| Compound | Space group | System | Method | Remark | Result |
|---|---|---|---|---|---|
| Ti_Zr substitution in the TiN(001)/amorphous ZrO2/TiN(001) sandwich containing 5.2 extra O per nm² | - | 2.3 Å from the electrode's outer plane at interface 1, at a site bonded to 1 N + 6 O, 8.6×10¹³ per cm² | LAK | one site in one model; includes a wider rearrangement of the stack; only its sign was checked against measurements | shift of the electron barrier (positive if the effective work function rises) 0.03 eV |
| Al7BN8 | Cm | Ag on Al's site, an ordered alloy, on the 4b site with 4 N neighbours at a mean 1.90 Å | DFT-r2SCAN | - | Bader charge of the Ag atom (defect charge +3) 0.69 e; Bader charge of the Ag atom (defect charge +2) 0.53 e; Bader charge of the Ag atom (defect charge -2) 0.28 e |
| single H2 molecule on free-standing 1L h-BN with a triangular N-centred four-atom vacancy whose 6 edge atoms are replaced by O | - | at the transition state for passing through | r2SCAN+rVV10 | - | widening of the opening (mean in-plane move of the nearest O atoms away from the guest) 0.01 Å; widening of the opening (mean in-plane move of the nearest B atoms away from the guest) 0.01 Å |
| reaction Rh(EtCp)(cod)* → Rh(cyclo[CH2CH2CHCHCH2CHCHCH])(EtCp)* + H* on Rh(111) precovered with 10.2 H per nm² | - | 1.57 nm² cell, cod: 1,5-cyclooctadiene | harmonic transition-state theory on r2SCAN+rVV10//rev-vdW-DF2 | the same calculation in rev-vdW-DF2 missed its lab check on clean surfaces' barriers; any barrier to entering the layer is left out; the slab's lower magnetic state isn't used; may be too fast, as any rise to the separated fragments isn't counted | log10 of the reaction probability per collision from the gas (300 °C, if the layer doesn't block it) 0.0 |
| (2×1)-reconstructed Si(100) surface with each dimer atom capped by one H | - | C atom (in C6H18N3V; bonded to 3 H and N; one of 6 alike) of the adsorbed product of the step Si-H* + V(NMe2)4 → Si-V(NMe2)3* + HNMe2, coverage 0.85 per nm² | PBEsol ΔSCF on r2SCAN+rVV10 geometries | its lab check passed, but had no case like this; the product may have lower forms | core-level C 1s binding energy (from the vacuum level of the adsorbate-free surface, calibrated to one measured line) 290.57 eV |
| Ga-Zn-O in the amorphous phase (Ga:Zn at. ratio 1:2) | - | Zn atom (bonded to 4 O; 2.95 Å from the defect) at interstitial H (charge -1; as a hydroxyl; nearest metals Zn at 2.4 Å, Zn at 2.4 Å, Zn at 2.7 Å, Zn at 2.9 Å and Ga at 3.3 Å) | DFT-r2SCAN | such values missed their lab check; a learned potential made the glass; metals trap two of the electrons, and in HSE06 such forms are almost never as stable as charge +1; includes a lasting rearrangement of the glass | quadrupole coupling C_Q of ⁶⁷Zn 18.2 MHz; field-gradient asymmetry η 0.80 |
| reaction Mo(CH2CHCH2)Cp(CO)2* → MoCp(CO)2* + CH2CHCH2* on Mo(110) precovered with 4.6 O per nm² | - | 1.75 nm² cell | harmonic transition-state theory on r2SCAN+rVV10//rev-vdW-DF2 | the same calculation in rev-vdW-DF2 missed its lab check on clean surfaces' barriers; any barrier to entering the layer is left out; may be too fast, as any rise to the separated fragments isn't counted | log10 of the reaction probability per collision from the gas (300 °C, if the layer doesn't block it) 0.0 |
| HfSSe monolayer on a GaSe monolayer in AbbA BcA stacking, with HfSSe ordered Se-Hf-S from the bottom | - | sites lettered from the bottom, anions in capitals, strained to a common lattice | r2SCAN+rVV10 | not checked against measurements | interlayer spacing between the facing atomic planes 3.228 Å; electrostatic potential step (vacuum above minus below) 6.2 mV; interlayer shear mode of rigid layers 13.7 cm-1; interlayer breathing mode of rigid layers 26.6 cm-1; electron transfer from the lower layer to the upper 1.53 ×10¹² cm⁻² |
| C | Fd-3m | (As_C + C_i) complex, charge +2, C1 but nearly Cs symmetry, local vibrational mode: the highest of 3 found about its light atoms, mainly a stretch of C-C | DFT-r2SCAN | - | share of the mode's kinetic energy (on the defect's C) 0.51; share of the mode's kinetic energy (on a C 1.30 Å from the defect's C) 0.42; share of the mode's kinetic energy (on a C 1.35 Å from the defect's C) 0.05; angle of the motion from a ⟨100⟩ direction (for the defect's C) 27 degrees |
| bare InAs(110) surface with no adsorbates | - | band of the In-N stretch of N bonded to two C and In (mixed with the skeletal bend at N bonded to two C and In; one mode per cell) at the reacting site after the step SiMe3(NMe2) → SiMe3* + NMe2*, 1.6 nm² cell | r2SCAN+rVV10 | the product may have lower forms | mean length of the stretching bonds 2.087 Å; Cartesian force constant between the bond's two atoms (along the bond) 10.9 eV/Å²; share of the named motion in the band 43 % |
| clean Pt(111) surface | - | N atom (in H3N2; bonded to H and N, and to 2 Pt of the surface) of the adsorbed product of the step N2H4 → NHNH2* + H* (N2H4 dissociates at a bond to H), coverage 0.94 per nm² | r2SCAN on r2SCAN+rVV10 geometries | the program warned about the relaxation's electronic state; the product may have lower forms | Bader charge of N (ground state) -0.65 e; Bader charge of N (with the core hole, counting its charge) -0.79 e; adsorbate's gain of Bader electrons with the core hole (which overstates the charge transfer) 0.75 |
| decomposition of adsorbed IrCl to Ir and Cl adatoms on Ir(111) precovered with 3.9 × 10¹⁴ N atoms/cm² | - | 1.03 nm² cell | RPBE//rev-vdW-DF2 | this method puts whole depositions too far uphill | reaction energy (each species adsorbed separately) 1.27 eV |
| Er-substituted polar orthorhombic HfO2 with Er on 6.25% of cation sites and 1.56% of the O sites vacant to compensate it | - | (111) film at +2% biaxial strain, one quasi-random Hf30Er2O63 cell, uniform polarization reversal with oxygen crossing the cation planes, through Pbcm | DFT (LDA) | not checked against measurements | switching barrier 175.8 meV per formula unit; energy of the reversed state relative to the start, with the dopants left in place -3.4 meV per formula unit; spontaneous polarization (half the charge switched along c) 69.6 μC/cm² |
| ordered Ga0.125Al0.875N | Cm | vanadium substituting for Al, an ordered alloy, on the 4b site with 4 N neighbours at a mean 1.89 Å | r2SCAN with HSE06 band edges | less sure for a partly filled d or f shell; the host's gap may be too narrow; this method missed its lab check | transition level above valence band (+2/+1) 1.70 eV; transition level below conduction band (+2/+1) 3.53 eV; transition level above valence band (+1/0) 2.56 eV; transition level below conduction band (+1/0) 2.66 eV; transition level above valence band (0/-1) 4.78 eV; transition level below conduction band (0/-1) 0.45 eV |
| V | Im-3m | B trapped at a vacancy, B next to 14 V | DFT-r2SCAN | run without spin, though r2SCAN would give the crystal moments | shortest B-V distance 2.51 Å; distance of B from the nearest ideal V site (a vacated one) 0.00 Å |
| amorphous In-Ga-Zn oxide (In:Ga:Zn = 4:1:1) | - | O atom (bonded to 4 In; 3.70 Å from the defect) at an O vacancy (charge +2; the missing O was bonded to 3 In; nearest metals In at 2.3 Å, In at 2.5 Å, In at 2.8 Å, In at 3.0 Å and In at 3.1 Å) | HSE06 on r2SCAN geometries | such values missed their lab check; a learned potential made the glass | quadrupole coupling C_Q of ¹⁷O -2.59 MHz |
| Nb segregated to the coincidence interface between Cu(111) and Ru(0001) | - | one solute atom per 0.72 nm², matched at 13:12 surface cells, rotated by 16.1°, Ru strained by -2.7% and -2.7% | DFT-PBEsol | the same calculation in r2SCAN missed its lab check; an idealized interface, with no sites tried inside the Ru; the conductor would break within itself first | Rice-Wang change in the work of separation per solute atom (negative if embrittling) (solute on the Cu fracture surface) 0.97 eV |
| acetylacetone (enol) adsorbed on β-Si3N4(0001) with 6.0 Si-H and 6.0 NH per nm² | - | coverage 0.67 per nm², intact | r2SCAN+rVV10 | - | net Bader charge on the adsorbate -0.01 e; vacuum level shift on adsorption -0.39 eV |
| HfO2 | Pca21 | (Al_Hf + H_i) complex, charge +1, spin 1/2, about C1 symmetry, nucleus: Hf with 7 O at 2.04 to 2.23 Å, 2.04 Å from the atom with the most spin | r2SCAN on HSE06 geometries | a lower, rearranged state exists; the electron may be partly the host's own; the isotropic part lacks core polarization | isotropic ¹⁷⁷Hf hyperfine coupling a -24.3 MHz; axial ¹⁷⁷Hf hyperfine coupling b (A∥ = a + 2b) 0.55 MHz |
| Cu diffusion along the coincidence interface of Ru(0001) with Si-terminated 3C-SiC(111) | - | matched at 4:3 surface cells, rotated by 30°, SiC strained by 1.4% and 1.4% | DFT-r2SCAN | this method missed its lab check; an idealized interface | migration barrier of the pair of substitutional Cu and a vacancy on Ru sites (along [2-1-10]) 1.87 eV; migration barrier of the pair of substitutional Cu and a vacancy on Ru sites (along [01-10]) 1.87 eV |
| sapphire (Al2O3) | - | (Ga_Al + N_O) complex, charge +2, spin 1/2, about C1 symmetry, nucleus: Al with 5 O at 1.84 to 1.98 Å and 1 N at 1.96 Å, 1.96 Å from the atom with the most spin | DD-PBE0 on HSE06 geometries | the isotropic part lacks core polarization | isotropic ²⁷Al hyperfine coupling a -20.7 MHz; axial ²⁷Al hyperfine coupling b (A∥ = a + 2b) 0.50 MHz |
| 4H-SiC(000-1), with one H on each top C atom | - | etch step (*Si)3CH + NF2(g) → (*Si)3C• + NHF2(g) (NF2• taking H), 0.98 nm² cell | HSE06-D3(BJ)//r2SCAN+rVV10 with a ωB97M-V cluster correction | r2SCAN+rVV10 missed its lab check on barriers; on the hexagonally stacked one of this polytype's two terraces; semilocal DFT tends to lower or remove radicals' barriers; the product is barely a minimum | reverse barrier (from the adsorbed products) 0.15 eV |
| near-interface oxygen interstitial in a-Al2O3/ML-MoS2 | - | 5.5 Å into the amorphous Al2O3 from interface 1, bonded to 2 Al + 1 O at charge +1, bonded to 3 Al at charge -2 | HSE06+D3(BJ) | one site in one model; a metastable level; not converged with the cell's size; its depth differs with its charge; this method missed its lab check; includes rebonding | mass-weighted displacement ΔQ between the charge states (-1/-2) 9.8 amu^½ Å |
| Ga-site vacancy near the interface of Al2O3 on GaAs(001) terminated by Ga | - | 6.1 Å into the GaAs from interface 1, the upper cation-terminated (001) face of GaAs against Al2O3, at a site bonded to 4 As | TASK | one site in one model; a metastable level in HSE06; the defect moves or rebonds away from this site; not converged with the cell's size; the same calculation in HSE06 missed its lab check | transition level above valence band of GaAs (+1/0) 0.83 eV |